{"compound": "Mn3O4", "space_group": "I41/amd", "method": "r2SCAN meta-GGA", "elastic stiffness constant C66 [GPa]": 25.4}
{"compound": "orthorhombic LaGaO3", "space_group": "Pnma", "method": "r2SCAN meta-GGA", "elastic stiffness constant C66 [GPa]": 99.1}